Computed values

Q: What does LAK on r2SCAN geometries give for MgZnO2 (Pmc21) with W on 6.25% of the Zn sites (1.3×10²¹ cm⁻³) (ordered alloy, periodic array of neutral dopants, at the undoped r2SCAN lattice, site symmetry 1, no spin-orbit coupling) (remark: not checked against measurements; another form is close in energy, and other methods may prefer it)?
A: The mean energy of the lowest majority-spin W d level in the conduction band (above the valence band edge) is 3.76 eV, the bottom of the lowest majority-spin W d level in the conduction band (above the valence band edge) is 3.70 eV, the top of the lowest majority-spin W d level in the conduction band (above the valence band edge) is 3.91 eV, the filling of the lowest majority-spin W d level in the conduction band is 0.0 % and the share on W of the lowest majority-spin W d level in the conduction band is 67 %.